BEEF-vdW run on monoclinic Br4 Hg1 Tl2 in C2/m, No. 12, (001) surface, d_slab = 22.2 Å (remark: doubtful: it includes the strain energy of another functional's geometry) finished: surface energy = 0.09 J/m²
r²SCAN run on MoNi4 in I4/m, (101) surface, 6.0 Å film finished: surface energy = 3.05 J/m²
r²SCAN run on trigonal Cu1 Ni1 Sb2 in P3̄m1, No. 164, (101̄0) surface, d_slab = 14.0 Å finished: surface energy = 0.72 J/m²
HSE run on MgTaRh2 in P4/mmm, (110) surface, 6.4 Å film (remark: doubtful: it includes the strain energy of another functional's geometry) finished: surface energy = 1.94 J/m²
SevenNet-0+D3(BJ) (machine-learned potential) run on rhombohedral ordered Hg₀.₅Zn₀.₅O in R3̄m, No. 166, (112̄0) surface, d_slab = 8.0 Å finished: surface energy = 0.63 J/m²
SCAN+rVV10 run on SrInP in Pnma, (100) surface, 14.8 Å film (remark: doubtful: it includes the strain energy of another functional's geometry) finished: surface energy = 0.92 J/m²
GGA-PBEsol run on TaWCo4 in P63mc, (10-10) surface, 12.1 Å film finished: surface energy = 3.25 J/m²
PET-OMAD-S (machine-learned potential) run on tetragonal Mo4 Sc3 in I4/mmm, No. 139, (101) surface, d_slab = 9.4 Å finished: surface energy = 2.07 J/m²
GGA-PBEsol run on orthorhombic Ca3 H2 Pb1 in Cmcm, No. 63, (110) surface, d_slab = 6.9 Å finished: surface energy = 0.82 J/m²
r²SCAN run on tetragonal C1 Si4 in I4₁/amd, No. 141, (110) surface, d_slab = 9.9 Å finished: surface energy = 1.28 J/m²
HSE run on tetragonal Ag2 Pd1 Y3 in P4/mmm, No. 123, (110) surface, d_slab = 7.5 Å (remark: doubtful: it includes the strain energy of another functional's geometry) finished: surface energy = 1.04 J/m²
r2SCAN-L run on hexagonal Ta1 Ti5 in P6̄2m, No. 189, (101̄0) surface, d_slab = 4.3 Å (remark: doubtful: it includes the strain energy of another functional's geometry) finished: surface energy = 1.85 J/m²
r²SCAN run on beta1-trinickel silicide, (311) surface, d_slab = 5.2 Å finished: surface energy = 2.50 J/m²
r²SCAN run on La3Pd3Ge in Imm2, (010) surface, 10.8 Å film finished: surface energy = 1.09 J/m²
GGA-PBEsol run on rhombohedral Ag8 Cu1 in R3̄, No. 148, (0001) surface, d_slab = 20.8 Å finished: surface energy = 0.99 J/m²
rVV10 run on B2 ScIr, (110) surface, d_slab = 11.3 Å (remark: doubtful: it includes the strain energy of another functional's geometry) finished: surface energy = 1.96 J/m²